Task: estimate the r2SCAN result for triclinic BiO<sub>4</sub>Ta(1-10).
Answer: surface formation energy 0.79 J m-2

Task: estimate the PBEsol result for antifluorite Ir<sub>2</sub>P(210).
Answer: surface formation energy 2.23 J m-2

Q: What does r2SCAN give for the (100) surface plane of strontianite (CO<sub>3</sub>Sr) (space group Pnma, no. 62)?
A: The surface formation energy is 0.59 J m-2.

Task: estimate the r2SCAN result for C<sub>3</sub>Lu<sub>4</sub>(100) (space group I-43d, no. 220).
Answer: surface formation energy 1.76 J m-2